DFT results

Compound & Theory & Remark & Adsorption energy from the free atom, once it has entered or rearranged the surface [eV] \\
\hline
single Ru adatom on the Co(0001) surface alloy with 25 at.% Pb in the outermost layer & RPBE & the same calculation in r2SCAN+rVV10 missed its lab check on metal adatoms; the added element's arrangement is assumed; one such structure, met by chance & -5.570 \\